{"formula": "Ag2CoSnS4", "sg": "I-42m", "case": "+1.6% biaxial strain in the (100) plane, other dimensions held", "xc": "GGA-PBEsol", "net magnetization [μB per atom]": 0.0}
{"formula": "Pb2MnTeO6", "sg": "Fm-3m", "xc": "LDA+U", "remark": "not the ground state", "net magnetization [μB per atom]": 0.5}
{"formula": "Au₂RuCo", "sg": "I4̄m2", "xc": "GGA-PBEsol", "net magnetization [μB per atom]": 0.8}
{"formula": "CoGaLa₂O₆", "sg": "R3̄", "case": "lattice fixed to that of La₂InGaO₆", "xc": "LDA+U", "net magnetization [μB per atom]": 0.4}
{"formula": "ZrNiO₃", "sg": "R3̄", "case": "(101̄0)-plane biaxial strain: +0.5%", "xc": "r²SCAN+rVV10", "net magnetization [μB per atom]": 0.4}
{"formula": "PtRh₂Cu₃", "sg": "P3m1", "case": "lattice fixed to that of Ru₃Rh₂Pt", "xc": "LDA+SOC", "net magnetization [μB per atom]": 0.0}
{"formula": "AgCu₂Ni₉", "sg": "C2/m", "xc": "PBEsol+SOC", "net magnetization [μB per atom]": 0.4}
{"formula": "Fe2CoGa", "sg": "F-43m", "xc": "HSE06", "net magnetization [μB per atom]": 1.9, "experiment": "Fe2CoGa (L2_1, Fm-3m): saturation moment per atom 1.27 μB"}